Simulation summary

At the r²SCAN level, W segregated at the Σ7 (321)[-111] symmetric tilt grain boundary in fcc Cu (solute swapped for a Cu atom 3.0 Å from the plane of the boundary, one per 0.96 nm² of boundary area) (remark: this method missed its lab check) shows a solute segregation energy, referenced to a substitutional site in bulk Cu (negative values favour segregation) of -0.36 eV.